gaseous RuO2F, name: fluorodioxoruthenium by ωB97M-V//ωB97X-D3(BJ) => weight of Ru-centered 4d orbitals in the relaxed anion's excess-electron orbital 72 %, weight of O-centered 2p orbitals in the relaxed anion's excess-electron orbital 17 %, weight of F-centered 2p orbitals in the relaxed anion's excess-electron orbital 9 %, r_rms of the extra electron's orbital in the relaxed anion 1.3 angstrom
gaseous Ru(EtCp)(CO)2, name: dicarbonyl(ethylcyclopentadienyl)ruthenium by ωB97M-V//ωB97X-D3(BJ) => weight of Ru-centered 4d orbitals in the relaxed anion's excess-electron orbital 79 %, weight of Ru-centered 5s orbitals in the relaxed anion's excess-electron orbital 11 %, weight of C-centered 2p orbitals in the relaxed anion's excess-electron orbital 6 %, r_rms of the extra electron's orbital in the relaxed anion 1.4 angstrom
gaseous RuMeF3, name: trifluoro(methyl)ruthenium by ωB97M-V//ωB97X-D3(BJ) => weight of Ru-centered 4d orbitals in the relaxed anion's excess-electron orbital 77 %, weight of Ru-centered 5s orbitals in the relaxed anion's excess-electron orbital 13 %, weight of F-centered 2p orbitals in the relaxed anion's excess-electron orbital 4 %, weight of C-centered 2p orbitals in the relaxed anion's excess-electron orbital 4 %, r_rms of the extra electron's orbital in the relaxed anion 1.2 angstrom
gaseous RuO3F2, name: difluorotrioxoruthenium by ωB97M-V//ωB97X-D3(BJ) (remark: spin-contaminated) => weight of Ru-centered 4d orbitals in the relaxed anion's excess-electron orbital 54 %, weight of O-centered 2p orbitals in the relaxed anion's excess-electron orbital 32 %, weight of F-centered 2p orbitals in the relaxed anion's excess-electron orbital 13 %, r_rms of the extra electron's orbital in the relaxed anion 1.4 angstrom
gaseous RuHCl2, name: dichlorohydridoruthenium by ωB97M-V//ωB97X-D3(BJ) => weight of Ru-centered 4d orbitals in the relaxed anion's excess-electron orbital 79 %, weight of Cl-centered 3p orbitals in the relaxed anion's excess-electron orbital 12 %, weight of Ru-centered 5s orbitals in the relaxed anion's excess-electron orbital 8 %, r_rms of the extra electron's orbital in the relaxed anion 1.4 angstrom
gaseous RuI(CO)3, name: tricarbonyliodoruthenium by ωB97M-V//ωB97X-D3(BJ) => weight of Ru-centered 4d orbitals in the relaxed anion's excess-electron orbital 76 %, weight of Ru-centered 5s orbitals in the relaxed anion's excess-electron orbital 10 %, weight of C-centered 2p orbitals in the relaxed anion's excess-electron orbital 7 %, weight of O-centered 2p orbitals in the relaxed anion's excess-electron orbital 5 %, r_rms of the extra electron's orbital in the relaxed anion 1.4 angstrom
gaseous RuH(PF3)3, name: hydridotris(trifluorophosphine)ruthenium by ωB97M-V//ωB97X-D3(BJ) => weight of Ru-centered 4d orbitals in the relaxed anion's excess-electron orbital 60 %, weight of P-centered 3p orbitals in the relaxed anion's excess-electron orbital 17 %, weight of P-centered 3s orbitals in the relaxed anion's excess-electron orbital 10 %, weight of F-centered 2p orbitals in the relaxed anion's excess-electron orbital 7 %, fraction of the relaxed anion's excess-electron orbital outside the occupied free-atom shells 5 %, r_rms of the extra electron's orbital in the relaxed anion 1.7 angstrom
gaseous RuH2(PF3)2, name: dihydridobis(trifluorophosphine)ruthenium by ωB97M-V//ωB97X-D3(BJ) => weight of Ru-centered 4d orbitals in the relaxed anion's excess-electron orbital 74 %, weight of Ru-centered 5s orbitals in the relaxed anion's excess-electron orbital 15 %, weight of H-centered 1s orbitals in the relaxed anion's excess-electron orbital 7 %, r_rms of the extra electron's orbital in the relaxed anion 1.3 angstrom
gaseous RuH2(CO), name: carbonyldihydridoruthenium by ωB97M-V//ωB97X-D3(BJ) => weight of Ru-centered 4d orbitals in the relaxed anion's excess-electron orbital 99 %, r_rms of the extra electron's orbital in the relaxed anion 1.1 angstrom
gaseous RuF(CO)2, name: dicarbonylfluororuthenium by ωB97M-V//ωB97X-D3(BJ) => weight of Ru-centered 4d orbitals in the relaxed anion's excess-electron orbital 74 %, weight of Ru-centered 5s orbitals in the relaxed anion's excess-electron orbital 21 %, r_rms of the extra electron's orbital in the relaxed anion 1.4 angstrom
gaseous RuO2H, name: hydridodioxoruthenium by ωB97M-V//ωB97X-D3(BJ) => weight of Ru-centered 4d orbitals in the relaxed anion's excess-electron orbital 63 %, weight of Ru-centered 5s orbitals in the relaxed anion's excess-electron orbital 20 %, weight of O-centered 2p orbitals in the relaxed anion's excess-electron orbital 11 %, weight of H-centered 1s orbitals in the relaxed anion's excess-electron orbital 5 %, r_rms of the extra electron's orbital in the relaxed anion 1.4 angstrom
gaseous RuF3(NH2), name: amidotrifluororuthenium by ωB97M-V//ωB97X-D3(BJ) => weight of Ru-centered 4d orbitals in the relaxed anion's excess-electron orbital 78 %, weight of Ru-centered 5s orbitals in the relaxed anion's excess-electron orbital 14 %, weight of F-centered 2p orbitals in the relaxed anion's excess-electron orbital 4 %, r_rms of the extra electron's orbital in the relaxed anion 1.2 angstrom